Simulation summary

harmonic transition-state theory on r2SCAN+rVV10//rev-vdW-DF2 gives cyclo[CH(O)CHCHCHCHCH]* → cyclo[CCHCH(O)CHCHCH]* + H* on Ru(10-15) (remark: the same calculation in rev-vdW-DF2 missed its lab check on barriers) a log10 of the forward rate coefficient in s⁻¹ at 200 °C of 8.2, a log10 of the forward rate coefficient in s⁻¹ at 300 °C of 9.1, a log10 of the forward rate coefficient in s⁻¹ at 400 °C of 9.7 and a log10(k_rev/s⁻¹) at 300 °C, per site at unit coverages of 7.2. harmonic transition-state theory on rev-vdW-DF2 predicts that CHC(C)O* → CC(C)O* + H* on Mo(321) (remark: this method missed its lab check on barriers) has a log10 of the forward rate coefficient in s⁻¹ at 200 °C of 4.7, a log10 of the forward rate coefficient in s⁻¹ at 300 °C of 6.2, a log10 of the forward rate coefficient in s⁻¹ at 400 °C of 7.2 and a log10(k_rev/s⁻¹) at 300 °C, per site at unit coverages of 4.8.